{"formula": "a 6-atom Ni cluster on a free monolayer of MoS2, with one top S in 16 missing", "case": "lowest form found, unreacted with the surface", "xc": "r²SCAN+rVV10", "remark": "this method missed its lab check; each separated part has a vacancy of its own", "E_b = [n E_adatom/slab − E_cluster/slab − (n − 1) E_slab]/n [eV]": -0.53, "E_frag (4 + 2 atoms, fragments adsorbed) [eV]": -0.16, "E_frag (3 + 3 atoms, fragments adsorbed) [eV]": -0.98}
{"formula": "titanium ad-atom on a free-standing GaS sheet one layer thick", "xc": "dielectric-dependent range-separated hybrid r²SCAN", "remark": "the same atoms are lower as another defect; such values missed their lab check", "E(0/-1) - E_VBM [eV]": 3.41, "E_CBM - E(0/-1) [eV]": 0.88, "(0/-1) charge transition level relative to the vacuum level [eV]": -3.93}
{"formula": "Cl2 on low-cristobalite SiO2(101) with OSiMe3 and OH densities of 2.4 and 2.4 per nm², respectively", "case": "non-dissociative adsorption, θ = 0.61 nm⁻²", "xc": "rev-vdW-DF2//r²SCAN+rVV10", "remark": "not checked against measurements; distant slab atoms move, so it may depend on the cell's size; one of several forms of this termination; at best metastable, as a reacted form is lower in r2SCAN+rVV10", "E_ad (negative values indicate attraction to the surface) [eV]": -0.35}
{"formula": "fragmentation of Si(CH3)3(OC(CH3)(CHC(CH3)(O))) adsorbed on Ir(111) into the surface species Si(CH3)3 and 2,4-pentanedionate", "case": "acac: acetylacetonate", "xc": "rev-vdW-DF2", "remark": "this method missed its lab check", "energy barrier for the surface reaction from the adsorbed initial state [eV]": 1.27, "saddle-point energy with respect to the gaseous reactant [eV]": -0.94}
{"formula": "monoclinic HfO2", "sg": "P21/c", "case": "C on O's site next to N on O's site, in its lowest form at each charge", "xc": "r²SCAN", "remark": "the supercell may bias an open shell's anisotropy; not checked against measurements", "minimum eigenvalue of the elastic dipole tensor P(q = +2), electron chemical potential at the VBM (positive for a defect that expands the host) [eV]": 0.3, "P_2 (principal elastic dipole components ordered P_1 ≤ P_2 ≤ P_3, positive = expansive), q = +2, E_F = E_VBM [eV]": 1.3, "P_max(q = +2, E_F = E_VBM), largest eigenvalue of the elastic dipole tensor (positive = expansion) [eV]": 7.1}
{"formula": "adsorbed TiCl4 on a hydroxylated α-Al2O3(1-102) slab with 4.1 terminal OH and 4.1 bridging OH per square nanometre", "case": "non-dissociative adsorption, θ = 0.82 nm⁻²", "xc": "HSE06-D3//r²SCAN+rVV10", "remark": "not checked against measurements; a bond of the surface opens", "E_ad (negative values indicate attraction to the surface) [eV]": -2.86}
{"formula": "gas-phase reaction TiI4 + H2O → TiI3(OH) + HI", "xc": "r²SCAN-D4//PBE0-D3(BJ)", "remark": "not checked against measurements; the barrier from the reactants' complex may be much higher", "enthalpy of activation at 298 K (one step, relative to separated reactants) [kJ/mol]": 31.7}
{"formula": "N dopant at the O site of amorphous In-Ga-O with cation ratio In:Ga = 3:1", "case": "4-fold O site, pre-defect In–O distances 2.13/2.21/2.31/2.64 Å", "xc": "HSE06 (relaxed in HSE06)", "remark": "a learned potential made the glass; not checked against measurements, and a related check on crystals missed; one site in one model", "defect correlation energy U_eff [eV]": 0.55}
{"formula": "alpha-GaN", "case": "substitutional Zn on the Ga site complexed with a N-site vacancy (Zn_Ga–V_N), charge +2, atom: Ga with 3 N at 1.87 Å, 2.3 Å from the defect", "xc": "PBEsol ΔSCF on r²SCAN geometries", "remark": "such values missed their lab check, which had only other elements", "Ga 2p BE shift vs. pristine crystal [eV]": 1.58}
{"formula": "aqueous [Hf(C4H3O6)(OH)3(H2O)]²⁻", "case": "distorted octahedral, singlet, ligand bound by 1 alcohol O and 1 carboxyl O, protonated at alcohol O; ligand, in any protonation state: L-tartrate", "xc": "ωB97M-V/SMD//B3LYP-D4 with no outer waters", "HOMO level [eV]": -9.296, "LUMO energy (may be a diffuse state) [eV]": 0.825, "implicit-solvent free energy of solvation [kJ/mol]": -799.8, "molecular dipole moment referenced to the center of mass [D]": 16.05}
{"formula": "Rh", "sg": "Fm-3m", "case": "in biaxial tension in (100), equal strains in the plane, free along its normal", "xc": "r²SCAN", "remark": "run without spin, though a magnetic state lies lower at the highest stress", "average in-plane true stress at 0.8% biaxial strain [GPa]": 3.63, "average in-plane true stress at 2% biaxial strain [GPa]": 8.47, "average in-plane true stress at 4% biaxial strain [GPa]": 14.9, "average in-plane true stress at 6% biaxial strain [GPa]": 19.8}
{"formula": "gaseous Ti(CH3)2Cp2", "case": "10 Pa mixed with 100 Pa of N2", "xc": "unimolecular rate theory on ωB97M(2)//PBE0-D3(BJ)", "remark": "the same calculation in ωB97M-V missed its lab check on main-group rates", "log10 of the upper limit to the total single-step unimolecular decomposition rate in s⁻¹ at 100 °C": -4.1, "log10 of the upper limit to the total single-step unimolecular decomposition rate in s⁻¹ at 200 °C": -0.6, "log10 of the upper limit to the total single-step unimolecular decomposition rate in s⁻¹ at 300 °C": 2.1, "log10 of the upper limit to the total single-step unimolecular decomposition rate in s⁻¹ at 400 °C": 4.5, "lower bound on decomposition temperature T_dec, defined by a total one-step unimolecular rate of 0.01 s⁻¹ [°C]": 155}
{"formula": "a-InGaZnO4", "case": "O atom (bonded to 3 In and 1 Ga at 2.07 to 2.27 Å), sample 8, generated by quenching, no defect introduced", "xc": "r²SCAN", "remark": "such values missed their lab check; a learned potential made the glass", "¹⁷O quadrupole coupling C_Q (eQV_zz/h) [MHz]": -2.29, "quadrupolar asymmetry parameter η_Q": 0.41}
{"formula": "the gas-phase dissociation Nb(NtBu)H⁻ → Nb(NtBu) + H⁻", "xc": "ωB97M-V//ωB97X-D3(BJ)", "remark": "not checked against measurements; a ground state's spin is unsure", "dissociation energy D_0 [eV]": 2.94}
{"formula": "CHCHC adsorbed on the Ni/Si termination of NiSi(111)", "xc": "optB88-vdW//rev-vdW-DF2", "remark": "the same calculation in rev-vdW-DF2 missed its lab check", "formation energy relative to CH4(g) and H2(g) [eV]": 3.36}
{"formula": "c-Si", "case": "substitutional Ge complexed with a vacancy (Ge_Si–V_Si), charge +1, spin 1/2, about Cs symmetry, nucleus: Si with 4 Si at 2.36 Å, 5.92 Å from the atom with the most spin, mean of 2 alike", "xc": "DD-PBE0 on HSE06 geometries", "remark": "sensitive to the k-mesh; the isotropic part lacks core polarization", "isotropic part of the ²⁹Si hyperfine tensor [MHz]": -11.4, "A_dip(²⁹Si) (A∥ = A_iso + 2A_dip) [MHz]": -1.86}
{"formula": "MoSi2", "sg": "No. 139", "case": "C11b, uniaxial strain ⊥ (001), transverse lattice vectors fixed", "xc": "PBEsol", "true tensile stress at 1.2% strain [GPa]": 5.97, "true tensile stress at 3% strain [GPa]": 13.8, "true tensile stress at 6% strain [GPa]": 23.6, "true tensile stress at 9% strain [GPa]": 30.2}
{"formula": "near-interfacial V_O defect containing 2 added H atoms, a-Al2O3 on a-InGaZn4O7", "case": "depth in a-Al2O3 = 0.4 Å, relative to interface 2", "xc": "HISS", "remark": "one site in one model; not checked against measurements", "passivation energy gain relative to 2 free H atoms (positive = bound), for charge +1 both with and without the added atoms [eV]": 4.06}
{"formula": "a shorted capacitor of wurtzite Al0.67Sc0.33N (0001) between Pt(111) electrodes", "case": "8 cation planes thick, ordered alloy with zigzag chains of the rarer cation, fcc Pt strained to fit the film, abrupt single-domain model, with 1/3 N added for each outermost cation at its top interface, polarized toward the top interface", "xc": "TASK on r²SCAN+rVV10 geometries", "remark": "not checked against measurements", "change in electron barrier height at the top interface relative to the stoichiometric interface [eV]": -0.07}
{"formula": "*SiIN(C(CH3)(NCH3))(CH3) → *Me-amd + *SiI on RuSi(110) (CsCl type, Ru/Si-term.)", "case": "Me-amd: N,N'-dimethylacetamidinate", "xc": "optB88-vdW//rev-vdW-DF2", "remark": "the same calculation in rev-vdW-DF2 missed its lab check; the saddle has no imaginary mode on a rigid slab", "energy barrier for the surface reaction from the adsorbed initial state [eV]": 0.52}
{"formula": "cyclo[CH(SiH2)CHCHCHCH] adsorbed on Si-terminated NiSi2(111)", "xc": "rev-vdW-DF2", "nearest-neighbour distance from adsorbate Si to surface Si [Å]": 2.31, "shortest C–Si bond length between adsorbate and surface [Å]": 2.01, "d_Si–H of the adsorbed species [Å]": 1.50, "d_Si–C of the adsorbed species [Å]": 1.90, "longest C-C bond length in the adsorbate [Å]": 1.56}
{"formula": "the gas-phase dissociative electron attachment e⁻ + RuMeCl3 → RuCl3⁻ + CH3", "xc": "r²SCAN-D4//ωB97X-D3(BJ)", "remark": "not checked against measurements; a ground state's spin is unsure", "thermodynamic threshold (T = 0 K) [eV]": -1.45}
{"formula": "the gas-phase dissociative electron attachment e⁻ + GeCl(OH)3 → Ge(OH)3⁻ + Cl", "xc": "CCSD(T)//ωB97X-D3(BJ)", "remark": "not checked against measurements", "thermodynamic threshold (T = 0 K) [eV]": 1.66}
{"formula": "alpha-Si3N4", "case": "Fe at an interstitial site (Fe_i), optimal growth conditions for doping, Fe at 0 eV on a chemical-potential scale where the pure element is 0", "xc": "r²SCAN with HSE06 band edges", "remark": "a lower state may be missing; an unsure finite-size correction; not checked against measurements", "formation energy in the +3 charge state with the Fermi level at the valence band maximum [eV]": -1.38, "formation energy in the -4 charge state with the Fermi level at the valence band maximum [eV]": 25.39}